{"formula": "Ca₂Ti₂SnO₈", "sg": "No. 12", "xc": "r2SCAN", "m_e* [mₑ]": 2.80}